First-principles data

According to LDA, Zn at the Li position in CuBa2LiP2 [P-6m2] (1 out of 4) has a substitution energy of 0.33 eV.

At the AM05 level, Lu at the Ba position in monoclinic TaBiBa2O6 (1 out of 6) (remark: doubtful: it includes the strain energy of another functional's geometry) shows a substitution energy of 0.54 eV.

According to optPBE-vdW, Cd at the Mg position in Zn3AuMg2 [R-3m] (1 out of 8) (remark: doubtful: it includes the strain energy of another functional's geometry) has a substitution energy of 0.49 eV.

At the r²SCAN level, Mg substituting for Pb in Zr5Pb3Sb [P63/mcm] (1 in 12) shows a substitution energy of 1.41 eV.

At the PBEsol+D3 level, Ge substituting for B (site 2 of 2) in BS2 [P21/c] (1 in 8) (remark: doubtful: it includes the strain energy of another functional's geometry) shows a substitution energy of 1.28 eV.

According to r²SCAN, Se at the O position (next to 2 Nb) in potassium niobate [P4mm] (1 out of 24) has a substitution energy of 5.45 eV.

According to LDA, vanadium at the Ti position in TiSe2O6 [R3] (1 out of 4) (remark: doubtful: it includes the strain energy of another functional's geometry) has a substitution energy of 2.67 eV.

According to r²SCAN+SOC, Pb at the Si position in dihafnium silicide [I4/mcm] (1 out of 8) (remark: doubtful: it includes the strain energy of another functional's geometry) has a substitution energy of 2.58 eV.

At the MACE-MPA-0 (machine-learned potential) level, Hf at the W position in Al5W [P6322] (1 out of 6) shows a substitution energy of -0.21 eV.

At the GGA-PBEsol level, Ir substituting for Sr (6-fold site) in Sr3SiO5 [P4/ncc] (1 in 12) shows a substitution energy of 7.69 eV.

At the HSE level, Au at the Ga position in corundum-type gallium(III) oxide (1 out of 16) shows a substitution energy of 7.23 eV.

At the MACE-MPA-0 (machine-learned potential) level, P at the Mg position in magnesium aluminate [Cmcm] (1 out of 10) shows a substitution energy of 5.63 eV.